Simulation summary

* Ba2ZnTeO6 in Fm-3m: r²SCAN per-atom electron population of the occupied Te(5p) states 1.2, mean energy of the filled tellurium 5p states measured from the valence band edge -5.13 eV, per-atom electron population of the occupied O(2p) states 5.2, mean energy of the filled oxygen 2p states measured from the valence band edge -1.89 eV
* As2 Mn1 Pd7 in I4/mmm: r²SCAN Mn local moment 4.29 μ_B
* Al2 Ca2 Zn1 in Immm: r²SCAN hyperbolic window width 0.14 eV, average imaginary part of the interband relative permittivity (800–2500 nm) 29
* Br6 Ge1 Pb2 in P-31m: r2SCAN+rVV10 in-plane (ab) electron effective mass 0.31 m0, electron m* (∥ c) 1.3 m0
* Ce2 Cl4 S1 in C2/c: r2SCAN+U shifted to the HSE06 gap direct optical absorption onset E_onset at 1 μm⁻¹ 4.14 eV, theoretical absorption onset relative to the band gap 0.02 eV, direct optical absorption onset E_onset at 10 μm⁻¹ 5.58 eV, 589 nm absorption coefficient due to k-conserving transitions 0.00 per μm, limiting efficiency of a 0.5-micrometre-thick solar cell based on the direct absorption spectrum 0.0 %
* Bi1 In3 in I4/mmm: r2SCAN+rVV10 wavelength at the reflectance minimum 560 nm, minimum reflectance of the dip 78 %
* Ca1 O8 Rh3 Sr2 in R3m: r²SCAN formation energy relative to the convex hull 128 meV/atom, atomization energy per atom 5.01 eV per atom, mass per unit volume 5.54 g/cm³
* Ca2Ni4RhGe3 in P-4m2: r²SCAN minimum Ni–Ge interatomic distance 2.34 Å, minimum Ni–Rh interatomic distance 2.43 Å, minimum Ca–Ni interatomic distance 3.04 Å